| Crystal | System | Method | net upward shift of the oxygen atom 7.35 fs into the trajectory [angstrom] | net upward shift of the oxygen atom 17.44 fs into the trajectory [angstrom] | net upward shift of the oxygen atom 32.83 fs into the trajectory [angstrom] | net upward shift of the oxygen atom 53.83 fs into the trajectory [angstrom] |
|---|---|---|---|---|---|---|
| initially bare Ru(10-10), then modified (added O: 13.1 per nm²) | recoil ejection of O from the surface, kick along the outward normal to the O atom, which has 2 O-Ru bonds to the surface and is outermost, 0.92 nm² cell at 0 K, one trajectory after a recoil of 5.101 eV | r2SCAN molecular dynamics | 0.53 | 1.05 | 1.56 | 2.04 |